Calculated properties

Q: What does r²SCAN give for an O atom (bonded to 2 Ga and 2 Zn; to 2 Ga and 1 Zn without the defect; 3.51 Å from the defect) at an O vacancy (charge +2; the missing O was bonded to 1 In and 2 Ga; nearest metals In at 2.2 Å, Ga at 3.0 Å, Ga at 3.0 Å, Zn at 3.1 Å and Ga at 3.4 Å) in amorphous indium gallium zinc oxide with an atomic ratio of In:Ga:Zn = 1:1:2 (remark: such values missed their lab check; a learned potential made the glass)?
A: The ¹⁷O QCC (C_Q) is -4.53 MHz and the quadrupole asymmetry parameter η is 0.60.

Q: What does LC-ωPBE-D3(BJ)/SMD//B3LYP-D4 give for the aqueous oxidation of the Si-Si bond of Si(OH)-Si under the dimer of a nine-atom cage cut from Si(100) and capped with H (a cluster model of silicon) by peracetic acid (3 further explicit waters, etchant at 1 mol/L, an alternative to the lowest path found, one-step oxidation) (remark: this method missed its lab check)?
A: The free energy of activation ΔG$_{act}$ (25 °C, max. rise from reactants or any prior minimum) is 97.0 kJ mol⁻¹.

Q: What does r²SCAN+rVV10 give for the reaction O-H* + SiMe(OMe)3 → O-SiMe(OMe)2* + MeOH (first ligand exchange) on OH-terminated amorphous SiO$_2$ (4.1 OH nm⁻²) (1.45 nm² cell) (remark: one patch of a glass that a learned potential made; charges from the smooth valence density)?
A: The Bader charge on the reacting H atom in the transition state is 0.68 e and the Bader charge on the reacting Si atom in the transition state is 3.09 e.

Task: estimate the PBE0-D3(BJ) on r²SCAN+rVV10 geometries result for the reaction Si-CH3 + HCl → Si-Cl + CH4 of one molecule with one Si-CH3 bond in carbon-doped oxide (SiCOH) with two CH3 for every three Si (amorphous Si$_{27}$C$_{18}$O$_{45}$H$_{54}$ model) (at one 1.84 Å bond picked as typical, with the attacked Si bonded to 3 O and 1 C, and the leaving C to 3 H and 1 Si at angles of 107°, 112° and 113° to the bond) (remark: the same calculation in r2SCAN+rVV10 missed its lab check on reaction energies; the glass is a bond-switching model).
Answer: energy change on reaction (starting from the free gas and the empty glass, by-product lost to the gas phase, negative if energetically favoured) -1.00 eV

Q: What does ωB97X-D3(BJ) give for gaseous AuBr3 (name: gold tribromide)?
A: The shortest center-to-ligand Au-Br distance is 2.346 Å, the largest Au–Br separation between centre and ligand is 2.366 Å, the narrowest Br–Au–Br angle is 95 ° and the largest angle subtended at Au by two Br atoms is 170 °.

Q: What does r²SCAN+rVV10//rev-vdW-DF2 give for Rh(acac)(CO)$_2$ adsorbed on the Rh(211) surface (acac: acetylacetonate) (remark: the same calculation in rev-vdW-DF2 missed its lab check; some starts fell apart, so it may be short-lived; the slab's lower magnetic state isn't used)?
A: The surface binding energy of the adsorbate, E$_b$ (negative if bound) is -4.77 eV and the ΔE$_{form}$ (ref. Rh(s), CH$_4$(g), H$_2$O(g), H$_2$(g)) is 6.21 eV.

Task: estimate the RPA@PBEsol//r²SCAN+rVV10 result for W(110) with adsorbed CH$_4$ and no other surface species or termination layer (coverage 0.88 per nm², intact) (remark: not checked against measurements).
Answer: adsorption energy, negative when adsorption is favourable -0.04 eV

Task: estimate the RPBE//rev-vdW-DF2 result for CH$_3$C adlayer on the Ru(10$\bar{1}$1) surface (0.93 nm² cell).
Answer: mean formation energy per adsorbate at 8.6 per nm², against CH$_4$(g) and H$_2$(g) 1.76 eV, mean formation energy per adsorbate at 9.7 per nm², against CH$_4$(g) and H$_2$(g) 2.01 eV and mean formation energy per adsorbate at 10.8 per nm², against CH$_4$(g) and H$_2$(g) 2.23 eV